First-principles data

anti-bixbyite Mg₃P₂ was studied in r2SCAN, where its specific heat capacity at room temperature equals 0.825 J/g·K.